Computed values

| crystal | space group | case | functional | remark | cell spin magnetic moment [Bohr magnetons] | largest local magnetic moment (spin contribution) [Bohr magnetons] |
|---|---|---|---|---|---|---|
| Hf<sub>3</sub>N<sub>2</sub>O<sub>3</sub> | #63 | point defect Nb<sub>Hf</sub> (next to 2 N and 4 O), 1 out of 12 | DFT (PBEsol) | - | 1 | 0.390 |
| orthorhombic magnesium silicon nitride | #33 | point defect Al<sub>Si</sub>, 12.5% Al substitution | PBE+D3 | doubtful: the moment doesn't fit the electron count, so bands are partly filled on this k-mesh | 0.573 | 0.093 |